DFT results

crystal  space group  method  total magnetic moment per atom [μB/atom]
Ba$_{6}$Mg$_{14}$NiCu$_{8}$  Fm-3m  DFT (PBE)  0.00